Computed values

Q: What does HSE06 give for monoclinic Co<sub>2</sub>Ge<sub>2</sub>MoSiTi<sub>3</sub> in Pm?
A: The DOS within ~0.4 eV of E<sub>F</sub> is 0.370 states/eV per atom.

Q: What does PET-OMat-S (machine-learned potential) give for trigonal intermetallic Ta<sub>5</sub>Ru<sub>7</sub> in P-3m1?
A: The elastic stiffness c44 is 39.68 GPa, the maximum zone-centre phonon frequency ω<sub>max</sub> of the modelled cell is 312.0 cm-1, the ν (Hill average) is 0.382, the speed of sound (longitudinal, polycrystalline) is 4.862 km s⁻¹, the S-wave velocity of the polycrystalline material is 2.125 km s⁻¹ and the θ<sub>D</sub> from the mean sound velocity is 283.8 K.

Q: What does r²SCAN give for the (110) face of tetragonal intermetallic Zn<sub>3</sub>Al in P4/mmm (11.8 Å thin film)?
A: The vacuum work function is 4.52 eV.

Q: What does HSE06 give for monoclinic lithium magnesium zirconium selenide (Li<sub>2</sub>MgZrSe<sub>4</sub>) in P2/m?
A: The computed largest eigenvalue gap in the neighborhood of the Fermi level is 1.302 eV and the computed ε(lowest unoccupied) − ε(highest occupied) is 1.302 eV.

Task: estimate the rVV10 result for a neutral W-on-Mo antisite (site 1 of 2) in WMo2VS8 in P3m1 (36-atom cell).
Answer: DOS within ~0.4 eV of E<sub>F</sub> 0.149 states/eV per atom, spin polarisation in the vicinity of the Fermi level -32.55 %, net spin magnetic moment per cell 2.512 Bohr magnetons and maximum atom-resolved spin moment 0.764 Bohr magnetons

Q: What does PBEsol give for monoclinic Li<sub>2</sub>MgNa<sub>2</sub>Te<sub>4</sub>Zn in Cm (remark: doubtful)?
A: The ε(0) is 11.0.

Task: estimate the LDA result for Hf at the Y position (Hf<sub>Y</sub>) (site 2 of 2) in hexagonal BrHIY in P-6m2 (1 of 8 replaced) (remark: doubtful: it includes the strain energy of another functional's geometry).
Answer: substitution energy E<sub>sub</sub> 2.88 eV

Task: estimate the SOGGA result for monoclinic intermetallic La<sub>3</sub>Ni<sub>4</sub>In<sub>2</sub> in C2/m (remark: doubtful: the average over energy may be far from the value at the Fermi level itself, and can even change the other way).
Answer: DOS within ~0.4 eV of E<sub>F</sub> 0.789 states/eV per atom